Computed values

FePd [Pmmm] by r²SCAN → total magnetic moment per atom 1.71 μB per atom [experiment: FePd (disordered fcc, Fm-3m): saturation moment per atom 1.5 μB (298 K, atomically disordered)]